DFT results

tetragonal MoIr6Ga in P4/mmm, no. 123; PET-MAD-S 1.6 (machine-learned potential); enthalpy of formation: -0.29 eV atom⁻¹